{"compound": "ZnAlPS", "space_group": "Pna21, no. 33", "system": "Cu_Zn", "method": "the study of a defect (r2SCAN, against HSE06's band edges)", "energy of formation of the defect with the Fermi energy at the gap centre, in the growth limit that favours it [eV]": 0.37}
{"compound": "Cu2BeSiTe4", "space_group": "Pc, no. 7", "system": "H_i", "method": "the study of a defect (r2SCAN+rVV10, against HSE06's band edges)", "energy of formation of the defect with the Fermi energy at the gap centre, in the growth limit that favours it [eV]": 1.42}
{"compound": "spinel ZnGa2O4", "space_group": "Fd-3m, no. 227", "system": "Co_Zn", "method": "the study of a defect (r2SCAN, against HSE06's band edges)", "energy of formation of the defect with the Fermi energy at the gap centre, in the growth limit that favours it [eV]": -0.08}
{"compound": "Na3Y4AgSe6S2", "space_group": "R-3m, no. 166", "system": "V_Se", "method": "the study of a defect (r2SCAN, against HSE06's band edges)", "energy of formation of the defect with the Fermi energy at the gap centre, in the growth limit that favours it [eV]": 3.02}
{"compound": "Ruddlesden-Popper Sr2SnO4", "space_group": "I4/mmm", "system": "K on Sr's site", "method": "the study of a defect (r2SCAN, against HSE06's band edges, with one trapped carrier's self-interaction removed)", "energy of formation of the defect with the Fermi energy at the gap centre, in the growth limit that favours it [eV]": -0.10}
{"compound": "Sn4Nb8W5O39", "space_group": "P4, no. 75", "system": "N_O", "method": "the study of a defect (r2SCAN, against HSE06's band edges, with one trapped carrier's self-interaction removed)", "energy of formation of the defect with the Fermi energy at the gap centre, in the growth limit that favours it [eV]": 2.50}
{"compound": "benitoite-type BaTiSi3O9", "system": "H_i", "method": "the study of a defect (r2SCAN, against HSE06's band edges, with one trapped carrier's self-interaction removed)", "energy of formation of the defect with the Fermi energy at the gap centre, in the growth limit that favours it [eV]": 0.57}
{"compound": "phenakite-type Li2MoO4", "system": "H_i", "method": "the study of a defect (r2SCAN, against HSE06's band edges)", "energy of formation of the defect with the Fermi energy at the gap centre, in the growth limit that favours it [eV]": 0.69}
{"compound": "LiBeB5As", "space_group": "Cmce, no. 64", "system": "Ge_As", "method": "the study of a defect (r2SCAN+rVV10, against HSE06's band edges)", "energy of formation of the defect with the Fermi energy at the gap centre, in the growth limit that favours it [eV]": 0.81}
{"compound": "Pb2GaTaO6", "space_group": "R3", "system": "Tl on Pb's site", "method": "the study of a defect (r2SCAN, against HSE06's band edges)", "energy of formation of the defect with the Fermi energy at the gap centre, in the growth limit that favours it [eV]": -0.01}
{"compound": "Ga2SeS", "space_group": "R3m, no. 160", "system": "H_i", "method": "the study of a defect (r2SCAN+rVV10, against HSE06's band edges)", "energy of formation of the defect with the Fermi energy at the gap centre, in the growth limit that favours it [eV]": 1.69}
{"compound": "BeSiAs2", "space_group": "Pca21", "system": "interstitial H", "method": "the study of a defect (r2SCAN+rVV10, against HSE06's band edges)", "energy of formation of the defect with the Fermi energy at the gap centre, in the growth limit that favours it [eV]": 1.85}